ωB97M-V/SMD//B3LYP-D4 predicts that the second transition state in the aqueous cleavage of the Si-Ge bond of Si(OSiH3)3-GeH3 (a cluster model of SiGe under its native oxide) by HF2⁻ (3 further explicit waters, etchant at 1 mol/L, associative path; at this point: Si-Ge breaks) has a Wiberg bond index (WBI) for the Si-Ge bond to the departing group of 0.47, a q<sub>IAO</sub>(central Si) of 1.79 e and an IAO partial charge of the leaving germanium atom of -0.18 e.
ωB97M-V/SMD//B3LYP-D4 predicts that the first transition state in the aqueous oxidation of the Si-Ge bond of SiH3-GeH3 (a cluster model of SiGe) by HO2⁻ (3 further explicit waters, etchant at 1 mol/L, multistep oxidation; at this point: Si-O forms) has a Wiberg bond index (WBI) for the Si-Ge bond to the departing group of 0.99, a q<sub>IAO</sub>(central Si) of 0.48 e, an IAO partial charge of the leaving germanium atom of 0.21 e and a WBI of the forming Si–O bond of 0.13.
ωB97M-V/SMD//B3LYP-D4 predicts that the second saddle point along the reaction path for Si–Ge bond rupture by HF in water-solvated SiH(GeH<sub>3</sub>)F-GeH<sub>3</sub> (cluster model for SiGe) (3 further explicit waters, etchant at 1 mol/L, associative path; at this point: Si-Ge breaks) has a Wiberg bond index (WBI) for the Si-Ge bond to the departing group of 0.37, a q<sub>IAO</sub>(central Si) of 1.22 e and an IAO partial charge of the leaving germanium atom of -0.27 e.
ωB97M-V/SMD//B3LYP-D4 gives the second transition state in the aqueous oxidation of the Si-Ge bond of SiH2(OH)-Ge(GeH3)3 (a cluster model of SiGe) by peracetic acid (3 further explicit waters, etchant at 1 mol/L, multistep oxidation; at this point: 2 H transfers) a Wiberg bond index (WBI) for the Si-Ge bond to the departing group of 0.88, a q<sub>IAO</sub>(central Si) of 0.94 e and an IAO partial charge of the leaving germanium atom of -0.20 e.
ωB97M-V/SMD//B3LYP-D4 gives the first intermediate species in the mechanism by which HF<sub>2</sub>⁻ splits the Si–Ge linkage of SiH(GeH<sub>3</sub>)(OH)–GeH<sub>3</sub> (a molecular cluster model of SiGe) in water (3 further explicit waters, etchant at 1 mol/L, associative path; at this point: adduct) a Wiberg bond index (WBI) for the Si-Ge bond to the departing group of 0.93, a q<sub>IAO</sub>(central Si) of 0.86 e, an IAO partial charge of the leaving germanium atom of 0.16 e and a WBI(Si–F, new bond) of 0.41.
ωB97M-V/SMD//B3LYP-D4 gives the first transition state in the aqueous cleavage of the Si-Ge bond of SiH(SiH3)2-GeH3 (a cluster model of SiGe) by OH⁻ (3 further explicit waters, etchant at 1 mol/L, associative path; at this point: Si-O forms) a Wiberg bond index (WBI) for the Si-Ge bond to the departing group of 0.88, a q<sub>IAO</sub>(central Si) of 0.20 e, an IAO partial charge of the leaving germanium atom of 0.11 e and a WBI of the forming Si–O bond of 0.14.
ωB97M-V/SMD//B3LYP-D4 predicts that the first intermediate in the aqueous cleavage of the Si-Ge bond of Si(OSiH3)3-GeH3 (a cluster model of SiGe under its native oxide) by HF2⁻ (3 further explicit waters, etchant at 1 mol/L, associative path; at this point: adduct) has a Wiberg bond index (WBI) for the Si-Ge bond to the departing group of 0.85, a q<sub>IAO</sub>(central Si) of 1.57 e, an IAO partial charge of the leaving germanium atom of 0.11 e and a WBI(Si–F, new bond) of 0.42.
ωB97M-V/SMD//B3LYP-D4 gives the first intermediate in the aqueous cleavage of the Si-Ge bond of SiH(GeH3)(SiH3)-GeH3 (a cluster model of SiGe) by HF (3 further explicit waters, etchant at 1 mol/L, associative path; at this point: adduct) a Wiberg bond index (WBI) for the Si-Ge bond to the departing group of 0.96, a q<sub>IAO</sub>(central Si) of 0.45 e, an IAO partial charge of the leaving germanium atom of 0.19 e and a WBI(Si–F, new bond) of 0.29.
ωB97M-V/SMD//B3LYP-D4 predicts that the intermediate (IM) on the aqueous-phase pathway for Si–Ge bond breaking by NH<sub>3</sub> in the SiH<sub>2</sub>(GeH<sub>3</sub>)-GeH<sub>3</sub> cluster model of SiGe (3 further explicit waters, etchant at 1 mol/L, direct path with no adduct; at this point: with the bond broken and a new group on the center) has a Wiberg bond index (WBI) for the Si-Ge bond to the departing group of 0.09, a q<sub>IAO</sub>(central Si) of 0.69 e, an IAO partial charge of the leaving germanium atom of -0.26 e and a WBI(Si–N, new bond) of 0.54.
ωB97M-V/SMD//B3LYP-D4 predicts that the second saddle point along the reaction coordinate for Si–Ge cleavage by OH⁻ in water (SiGe modeled as a SiH(OH)<sub>2</sub>-GeH<sub>3</sub> cluster) (3 further explicit waters, etchant at 1 mol/L, associative path; at this point: Si-Ge breaks) has a Wiberg bond index (WBI) for the Si-Ge bond to the departing group of 0.37, a q<sub>IAO</sub>(central Si) of 1.53 e and an IAO partial charge of the leaving germanium atom of -0.27 e.
ωB97M-V/SMD//B3LYP-D4 predicts that the second saddle point along the reaction coordinate for Si–Ge cleavage by OH⁻ in water (SiGe modeled as a Si(GeH<sub>3</sub>)F<sub>2</sub>-GeH<sub>3</sub> cluster) (3 further explicit waters, etchant at 1 mol/L, associative path; at this point: Si-Ge breaks) has a Wiberg bond index (WBI) for the Si-Ge bond to the departing group of 0.22, a q<sub>IAO</sub>(central Si) of 1.57 e and an IAO partial charge of the leaving germanium atom of -0.33 e.
ωB97M-V/SMD//B3LYP-D4 gives the first transition state in the aqueous oxidation of the Si-Ge bond of Si(GeH3)2(OH)-GeH3 (a cluster model of SiGe) by HO2⁻ (3 further explicit waters, etchant at 1 mol/L, multistep oxidation; at this point: Si-O forms) a Wiberg bond index (WBI) for the Si-Ge bond to the departing group of 0.92, a q<sub>IAO</sub>(central Si) of 0.70 e, an IAO partial charge of the leaving germanium atom of 0.17 e and a WBI of the forming Si–O bond of 0.16.
ωB97M-V/SMD//B3LYP-D4 gives the first intermediate in the aqueous cleavage of the Si-Ge bond of Si(GeH3)2F-GeH3 (a cluster model of SiGe) by F⁻ (3 further explicit waters, etchant at 1 mol/L, associative path; at this point: adduct) a Wiberg bond index (WBI) for the Si-Ge bond to the departing group of 0.95, a q<sub>IAO</sub>(central Si) of 0.74 e and an IAO partial charge of the leaving germanium atom of 0.20 e.
ωB97M-V/SMD//B3LYP-D4 gives the first transition state in the aqueous oxidation of the Si-Ge bond of SiH(SiH3)2-GeH3 (a cluster model of SiGe) by HO2⁻ (3 further explicit waters, etchant at 1 mol/L, multistep oxidation; at this point: Si-O forms) a Wiberg bond index (WBI) for the Si-Ge bond to the departing group of 0.97, a q<sub>IAO</sub>(central Si) of 0.16 e, an IAO partial charge of the leaving germanium atom of 0.24 e and a WBI of the forming Si–O bond of 0.17.
ωB97M-V/SMD//B3LYP-D4 predicts that the second intermediate in the cleavage of the Si–Ge bond of the SiGe cluster model SiH(SiH<sub>3</sub>)<sub>2</sub>-GeH<sub>3</sub> by OH⁻ in aqueous solution (3 further explicit waters, etchant at 1 mol/L, associative path; at this point: with the bond broken and a new group on the center) has a Wiberg bond index (WBI) for the Si-Ge bond to the departing group of 0.26, a q<sub>IAO</sub>(central Si) of 0.60 e, an IAO partial charge of the leaving germanium atom of -0.27 e and a WBI(Si–O, new bond) of 0.61.
ωB97M-V/SMD//B3LYP-D4 predicts that TS1 (Si(GeH<sub>3</sub>)(OH)<sub>2</sub>-GeH<sub>3</sub> + HF, Si–Ge cleavage, SiGe cluster model, aq.) (3 further explicit waters, etchant at 1 mol/L, associative path; at this point: Si-F forms and 2 H transfers) has a Wiberg bond index (WBI) for the Si-Ge bond to the departing group of 0.90, a q<sub>IAO</sub>(central Si) of 1.19 e, an IAO partial charge of the leaving germanium atom of 0.15 e and a WBI of the forming Si–F bond of 0.28.